* high cristobalite (SiO2): LDA energy relative to the P41212 structure 17.09 meV/atom